r2SCAN run on tetragonal TiTl4O4 (I-4) finished: total magnetic moment per atom = 0.00 Bohr magnetons per atom